{"formula": "α-cristobalite SiO2(101) with 4.9 NH2 per nm²", "case": "etch step (*O)2SiF2 + HCl(g) → (*O)SiClF2 + *OH (HCl breaking the Si-O back bond; once the site has reacted with 1 HF), 1.63 nm² supercell", "xc": "transition-state theory on HSE06-D3(BJ)//r2SCAN+rVV10 with a ωB97M-V cluster correction", "remark": "r2SCAN+rVV10 missed its lab check on barriers; the surface is metastable, as it has a lower form", "log10(r/s⁻¹) for barrier crossing per vacant site from the gas at 1 Torr and 25 °C": -16.7, "log10(r/s⁻¹) for barrier crossing per vacant site from the gas at 1 Torr and 250 °C": -8.7, "log10(r/s⁻¹) for barrier crossing per vacant site from the gas at 1 Torr and 600 °C": -4.3}
{"formula": "otherwise Cl-covered Ge(001)-2×1", "case": "reaction NH3(g) → NH2* + H* (dissociative adsorption) at the two atoms of one dimer (bare Ge and bare Ge), 2.56 nm² cell", "xc": "transition-state theory on rev-vdW-DF2//r2SCAN+rVV10", "remark": "r2SCAN+rVV10 missed its lab check on barriers", "log10(rate/s⁻¹) per free site from the gas at 1 Torr, 500 °C": 1.6, "log k (base 10, s⁻¹) referenced to the adsorbed state, T = 300 °C": -1.7, "log k (base 10, s⁻¹) referenced to the adsorbed state, T = 400 °C": 0.4, "log k (base 10, s⁻¹) referenced to the adsorbed state, T = 500 °C": 2.0}
{"formula": "bare GaAs(110) surface", "case": "reaction CCl4(g) → CCl3* + Cl* (dissociative adsorption; CCl3 goes to the As atom and Cl to the Ga atom) at two top atoms that face each other across a trough (bare Ga and bare As), surface cell area 1.35 nm²", "xc": "transition-state theory on HSE06-D3(BJ)//r2SCAN+rVV10", "remark": "r2SCAN+rVV10 missed its lab check on barriers; its electronic state is in doubt; the path was followed in a higher electronic state", "log10(rate/s⁻¹) per free site from the gas at 1 Torr, 400 °C": 0.8, "log10(rate/s⁻¹) per free site from the gas at 1 Torr, 550 °C": 1.2, "log10(rate/s⁻¹) per free site from the gas at 1 Torr, 700 °C": 1.5, "log k (base 10, s⁻¹) referenced to the adsorbed state, T = 400 °C": 7.5, "log k (base 10, s⁻¹) referenced to the adsorbed state, T = 550 °C": 8.5, "log k (base 10, s⁻¹) referenced to the adsorbed state, T = 700 °C": 9.2}
{"formula": "clean InAs(001)-(2×4)β2", "case": "reaction Al(CH3)3(g) → Al(CH3)2* + CH3* (dissociative adsorption; Al(CH3)2 goes to the As atom and CH3 to the In atom) at a threefold atom at the trench's edge and the dimer atom that it bears (bare In and bare As), surface cell area 2.96 nm²", "xc": "transition-state theory on rev-vdW-DF2//r2SCAN+rVV10", "remark": "r2SCAN+rVV10 missed its lab check on barriers", "log10(rate/s⁻¹) per free site from the gas at 1 Torr, 400 °C": 4.0, "log10(rate/s⁻¹) per free site from the gas at 1 Torr, 550 °C": 3.3, "log10(rate/s⁻¹) per free site from the gas at 1 Torr, 700 °C": 2.9, "log k (base 10, s⁻¹) referenced to the adsorbed state, T = 400 °C": 12.0, "log k (base 10, s⁻¹) referenced to the adsorbed state, T = 550 °C": 12.1, "log k (base 10, s⁻¹) referenced to the adsorbed state, T = 700 °C": 12.3}
{"formula": "H/InN(0001), with the reaction site excluded from the H coverage", "case": "reaction GaCl(g) + NH2* → NH(GaHCl)* (insertion in a surface bond) at a surface In atom, 3/4 ML H, with an H-terminated In neighbour, 1.30 nm² supercell", "xc": "transition-state theory on rev-vdW-DF2//r2SCAN+rVV10", "remark": "not checked against measurements; other bonds change too; the surface rearranged as it relaxed", "log10(rate/s⁻¹) per free site from the gas at 1 Torr, 400 °C": -6.0, "log10(rate/s⁻¹) per free site from the gas at 1 Torr, 550 °C": -4.5, "log10(rate/s⁻¹) per free site from the gas at 1 Torr, 700 °C": -3.3}
{"formula": "β-Si3N4(10-10) with 4.5 NH2 and 4.5 NH per nm²", "case": "etch step (*N)Si(OH)3 + H2O(g) → *NH + Si(OH)4(g) (H2O breaking the last Si-N back bond; once the site has reacted with 2 H2O; the site also has a dative bond to *NH2), 1.32 nm² cell", "xc": "transition-state theory on HSE06-D3(BJ)//r2SCAN+rVV10", "remark": "r2SCAN+rVV10 missed its lab check on barriers; a barrierless path may exist; a higher saddle may lie on the way; a lower path may exist", "log10(r/s⁻¹) for barrier crossing per vacant site from the gas at 1 Torr and 250 °C": -3.3, "log10(r/s⁻¹) for barrier crossing per vacant site from the gas at 1 Torr and 600 °C": -1.1, "decadic logarithm of the barrier-crossing rate constant in s⁻¹ from the adsorbed state at 25 °C": -7.8, "decadic logarithm of the barrier-crossing rate constant in s⁻¹ from the adsorbed state at 250 °C": 0.8, "decadic logarithm of the barrier-crossing rate constant in s⁻¹ from the adsorbed state at 600 °C": 5.4}
{"formula": "Si0.5Ge0.5(100) (2×1) reconstruction with one F on each atom of the dimers", "case": "etch step F2(g) → F (on a further Ge and a further Si) + F (on the site's own Si), with the surface's Ge-Si parted (the first reaction of F2 near the Si-Ge dimer bond of (*Ge)2(*GeF)SiF), near the site: one Ge atom starts bonded to F at 1.74, Si at 2.40, Si at 2.41, Si at 2.46 Å, 1.22 nm² cell", "xc": "transition-state theory on r2SCAN+rVV10", "remark": "this method missed its lab check on barriers; another bond may react more easily; one random arrangement of the alloy; the saddle may be that of another motion", "log10(rate/s⁻¹) per free site, from the gas at 1 Torr and 250 °C": 4.7, "log10(rate/s⁻¹) per free site, from the gas at 1 Torr and 600 °C": 4.5}
{"formula": "fluorinated anatase TiO2(101), with 5.2 terminal F and 5.2 bridging F per nm²", "case": "etch step *TiF2 + HCl(g) → *TiF2-Cl + H (on 1 O) (HCl splitting its H-Cl bond), 1.16 nm² cell", "xc": "transition-state theory on RPBE//r2SCAN+rVV10", "remark": "not checked against measurements", "log10(r/s⁻¹) for barrier crossing per vacant site from the gas at 1 Torr and 25 °C": -24.5, "log10(r/s⁻¹) for barrier crossing per vacant site from the gas at 1 Torr and 250 °C": -13.0, "log10(r/s⁻¹) for barrier crossing per vacant site from the gas at 1 Torr and 600 °C": -6.8}